Simulation summary

formula, symmetry, system, method, remark, result
La₇Bi₃N₂, I4/mmm, "iron-on-bismuth substitution (FeBi) (9-fold site), 1 in 6", hybrid DFT (HSE06), doubtful: it includes the strain energy of another functional's geometry, energy of substitution 5.00 eV
NbOsSb, F4̄3m, "neutral native osmium interstitial (Osᵢ), 24-atom cell", MS1, "doubtful: the moment doesn't fit the electron count, so bands are partly filled on this k-mesh", net μ_spin per cell 1.778 Bohr magnetons; largest atomic spin magnetic moment 0.191 Bohr magnetons
Sr₃Sn₂O₇, Cmcm, "gold-on-tin substitution (AuSn), 1 in 4", hybrid DFT (HSE06), doubtful: it includes the strain energy of another functional's geometry, energy of substitution 6.93 eV
W5GeSi9, I4mm, -, TM, -, "near-Fermi-level density of states (DOS, window half-width ≈ 0.4 eV) 0.133 states/eV per atom"
MoFe₂Al, Fm3̄m, -, DFT (r2SCAN), not the ground state, "near-Fermi-level density of states (DOS, window half-width ≈ 0.4 eV) 0.694 states/eV per atom; spin polarization P close to the Fermi level 78.04 %; largest atomic spin magnetic moment 0.611 Bohr magnetons"
Ag₃NO₃Se, R3c, -, M06, -, calculated largest energy gap near the Fermi level 2.704 eV; calculated HOMO-LUMO gap 2.704 eV
pyrite-type MgTe₂(110) slab, -, 5.0 Å film, HSE06@PBE, -, CBM depth below vacuum 3.70 eV
Ba2SrMnS5O, I4mm, -, DFT (PBEsol), doubtful, largest atomic spin magnetic moment 2.275 Bohr magnetons
double perovskite Sr₂AlTaO₆, Fm3̄m, "indium-on-strontium substitution (InSr), 1 in 8", GW (G₀W₀@r2SCAN), -, calculated largest energy gap near the Fermi level 2.576 eV; calculated HOMO-LUMO gap 1.624 eV
CrGe2, Pnma, "(001) surface, 4.1 Å film", DFT (PBEsol), -, magnetic moment per atom 1.02 μB/atom
TaNb₂Mn₃, P4/mmm, "neutral hydrogen interstitial defect (Hᵢ), 24-atom cell, from the pure elements", hybrid DFT (HSE06), doubtful: it includes the strain energy of another functional's geometry, defect formation energy 0.03 eV
Mg4RhNi, I422, "(100) surface, 6.2 Å film", DFT (r2SCAN), -, work function φ 3.46 eV
WCo2Ni, I4/mmm, "(100) surface, 5.4 Å film", hybrid DFT (HSE06), doubtful: it includes the strain energy of another functional's geometry, surface energy γ 3.55 J/m^2
Mg2HgZn2Se5, R3m, "(11-20) surface, 8.3 Å film", HSE03, -, ionization energy 6.21 eV
Zn₃V₂O₈, Cmce, "titanium-on-zinc substitution (Ti_Zn) (site 2 of 2), 1 in 6", r2SCAN+D3(BJ)-ATM, -, net μ_spin per cell 2 Bohr magnetons; largest atomic spin magnetic moment 0.645 Bohr magnetons
L12 TaRh3, Pm-3m, "Mn substituting for Ta, 1 in 8", hybrid DFT (HSE06), -, "near-Fermi-level density of states (DOS, window half-width ≈ 0.4 eV) 0.405 states/eV per atom; spin polarization P close to the Fermi level 5.41 %; net μ_spin per cell 4.544 Bohr magnetons; largest atomic spin magnetic moment 4.401 Bohr magnetons"